Computed values

Task: estimate the transition-state theory on r2SCAN+rVV10 result for the ligand transfer F* + SiHCl(CH3)2 → Cl* + SiHF(CH3)2, which hands Cl to a top Zn atom (originally bonded to 4 F and 1 O) on (10-10) surface of fluorinated wurtzite-type ZnO, 11.9 F atoms/nm² (simulation cell with a 1.34 nm² cross-section parallel to the surface) (remark: this method missed its lab check on barriers; a lower path may exist; the surface is metastable, as it has a lower form).
Answer: log10 of the pseudo-first-order rate constant in s⁻¹ per free site, from the gas at 1 Torr and 150 °C 1.2, log10 of the pseudo-first-order rate constant in s⁻¹ per free site, from the gas at 1 Torr and 250 °C 1.1, log10 of the pseudo-first-order rate constant in s⁻¹ per free site, from the gas at 1 Torr and 350 °C 1.1, common logarithm of the elementary-step rate constant in s⁻¹ at 150 °C, referenced to the adsorbed state 6.1, common logarithm of the elementary-step rate constant in s⁻¹ at 250 °C, referenced to the adsorbed state 7.3 and common logarithm of the elementary-step rate constant in s⁻¹ at 350 °C, referenced to the adsorbed state 8.1

Task: estimate the transition-state theory on HSE06-D3(BJ)//r2SCAN+rVV10 with a ωB97M-V cluster correction result for the etch step (*O)Si(OH)3 + HCOOH(g) → *OH + Si(OCHO)(OH)3(g) (HCOOH breaking the last Si-O back bond; once the site has reacted with 2 H2O) on SiO2 (amorphous, OH surface density 4.1/nm²) (Si site with initial Si-O bond lengths of 1.61, 1.61, 1.63 and 1.65 Å, cleavage of the 1.63 Å bond, 1.45 nm² surface cell) (remark: r2SCAN+rVV10 missed its lab check on barriers; a higher saddle may lie on the way; one patch of a glass that a learned potential made; one site of one small amorphous model; the products lie above the transition state; the surface is metastable, as it has a lower form).
Answer: common logarithm of the rate in s⁻¹ per empty site for crossing the barrier from the gas at 1 Torr and 250 °C -9.4, common logarithm of the rate in s⁻¹ per empty site for crossing the barrier from the gas at 1 Torr and 600 °C -5.7, decadic logarithm of the barrier-crossing rate constant in s⁻¹ from the adsorbed state at 25 °C -18.5, decadic logarithm of the barrier-crossing rate constant in s⁻¹ from the adsorbed state at 250 °C -5.6 and decadic logarithm of the barrier-crossing rate constant in s⁻¹ from the adsorbed state at 600 °C 1.3

Q: What does transition-state theory on HSE06-D3(BJ)//r2SCAN+rVV10 give for the reaction SiH2Cl2(g) → SiH2Cl* + Cl* (dissociative adsorption; SiH2Cl goes to the P atom and Cl to the Si atom) at the two atoms of one dimer (bare Si and bare P) on otherwise H-covered Si(001)-2×1 (2.36 nm² cell) (remark: r2SCAN+rVV10 missed its lab check on barriers; a barrierless path may exist; its electronic state is in doubt)?
A: The lg(r/s⁻¹) per free surface site, gas → TS, 1 Torr, 400 °C is -2.6, the lg(r/s⁻¹) per free surface site, gas → TS, 1 Torr, 600 °C is -1.6, the lg(r/s⁻¹) per free surface site, gas → TS, 1 Torr, 800 °C is -0.9, the lg(r/s⁻¹) per free surface site, gas → TS, 1 Torr, 1000 °C is -0.4, the log k (base 10, s⁻¹) referenced to the adsorbed state, T = 400 °C is 4.9 and the log k (base 10, s⁻¹) referenced to the adsorbed state, T = 600 °C is 6.6.

Task: estimate the transition-state theory on r2SCAN+rVV10 result for the etch step (*Si)2(*SiBr)SiBr + Br2(g) → (*Si)(*SiBr)SiBr2 + *SiBr (Br2 breaking the Si-Si back bond) on (2×1)-reconstructed Si(100) carrying one Br on every dimer atom (simulation cell with a 1.18 nm² cross-section parallel to the surface) (remark: this method missed its lab check on barriers; a lower path may exist).
Answer: log10 of the pseudo-first-order rate constant in s⁻¹ per free site, from the gas at 1 Torr and 25 °C -29.7, log10 of the pseudo-first-order rate constant in s⁻¹ per free site, from the gas at 1 Torr and 250 °C -16.1, log10 of the pseudo-first-order rate constant in s⁻¹ per free site, from the gas at 1 Torr and 600 °C -8.7, common logarithm of the elementary-step rate constant in s⁻¹ at 25 °C, referenced to the adsorbed state -22.9, common logarithm of the elementary-step rate constant in s⁻¹ at 250 °C, referenced to the adsorbed state -7.9 and common logarithm of the elementary-step rate constant in s⁻¹ at 600 °C, referenced to the adsorbed state 0.1